1. wolframite InTaO4 [P2/c]: HSE06 theoretical minimum direct energy gap 5.53 eV, theoretical SOC-corrected band gap 5.33 eV, D_calc 8.25 g cm⁻³, formation energy with respect to competing phases -54 meV/atom
2. Be4CdTe5 [I-4m2]: r²SCAN with independent particles and HSE06's gap, at 589 nm optical birefringence at λ = 589 nm (provided ħω is below the direct bandgap) 0.062, n at 589 nm (for ħω < direct Eg) 2.84